Computed values

r²SCAN+rVV10 predicts that zinc blende Al0.67Sc0.33N with C on 2.08% of the anion sites and O on 2.08% of the anion sites (zero stress, one Al$_{32}$Sc$_{16}$CN$_{46}$O special quasirandom structure (SQS)) has a mean atomic charge of Al from Bader analysis of 2.48 e, a mean atomic charge of Sc from Bader analysis of 1.87 e, a mean atomic charge of N from Bader analysis of -2.27 e, a mean atomic charge of O from Bader analysis of -1.63 e and a mean atomic charge of C from Bader analysis of -3.02 e.
r²SCAN+rVV10 predicts that rock salt Al0.75Sc0.25N with As on 8.33% of the anion sites (zero stress, one Al$_{36}$Sc$_{12}$N$_{44}$As$_4$ special quasirandom structure (SQS)) has a mean atomic charge of Al from Bader analysis of 2.49 e, a mean atomic charge of Sc from Bader analysis of 1.88 e, a mean atomic charge of N from Bader analysis of -2.36 e and a mean atomic charge of As from Bader analysis of -2.10 e.
r²SCAN+rVV10 gives layered hexagonal (held flat) AlN with Zn on 8.33% of the cation sites and Hf on 8.33% of the cation sites (clamped to the wurtzite phase's (0001) plane at -2% biaxial strain, one quasi-random Al40Zn4Hf4N48 cell) a mean atomic charge of Al from Bader analysis of 2.52 e, a mean atomic charge of Zn from Bader analysis of 1.10 e, a mean atomic charge of Hf from Bader analysis of 2.32 e and a mean atomic charge of N from Bader analysis of -2.39 e.
r²SCAN+rVV10 gives zinc blende Al0.75Sc0.25N with Ca on 8.33% of the cation sites and Hf on 8.33% of the cation sites (stress-free, one quasi-random Al28Sc12Hf4Ca4N48 cell) a mean atomic charge of Al from Bader analysis of 2.48 e, a mean atomic charge of Sc from Bader analysis of 1.85 e, a mean atomic charge of Ca from Bader analysis of 1.42 e, a mean atomic charge of Hf from Bader analysis of 2.28 e and a mean atomic charge of N from Bader analysis of -2.22 e.